monoclinic B$_2$F$_4$H$_4$Na$_2$ (space group C2) / DFT (r2SCAN) / formation energy from the elements -1.77 eV per atom
trigonal GeO$_6$PbTe (space group P312) / DFT (r2SCAN) / electron density-of-states effective mass 0.44 m_e / lightest principal electron mass 0.42 m_e / largest principal value of the conduction-band effective mass tensor 0.54 m_e / energy separation to the next conduction band at the CBM 2.89 eV / hole DOS mass 1.15 m_e / smallest principal effective mass of holes 0.45 m_e
trigonal AlSnSr (space group P3m1) / DFT (r2SCAN) / formation energy from the elements -0.50 eV per atom
CsRh2P2 (space group I4/mmm) / DFT (PBEsol) / resistivity anisotropy ρ$_{max}$/ρ$_{min}$ 8.17 / phonon-limited resistivity along the most conductive direction at 300 K 13.34 uOhm cm / electrical resistivity of a square nanowire 8 nm wide at 300 K 28.2 uOhm cm / Drude relaxation time at 300 K 22.1 fs / Drude plasma frequency ω$_p$ from PBEsol 3.42 eV / phonon-limited electrical resistivity at 77 K from the Ziman formula 2.36 uOhm cm
RbCd4Bi2As (space group R-3m) / r2SCAN+rVV10, for the best-conducting or the mean polarisation (remark: above a zero of ε1 at 0.75 eV that is too damped to count) / lowest plasmon energy (best-conducting or mean polarization) 10.01 eV
tetragonal CaSb$_2$Sn$_2$Te (space group P4/nmm) / DFT (r2SCAN) / mean atomic volume 30.2 Å³ per atom
tetragonal TaTe$_4$ (tantalum tetratelluride) (space group P4/mcc) / optB86b-vdW / density ρ 7.79 g/cm3 / ΔE vs. competing phases -8 meV atom⁻¹ / electronic DOS g(E$_F$) 0.33 per eV per atom
monoclinic B$_2$CaPt$_2$ (space group C2/m), wavelength: 633, thickness: 10 / PBEsol, from the optical spectrum / ω$_p$,intra 2.98 eV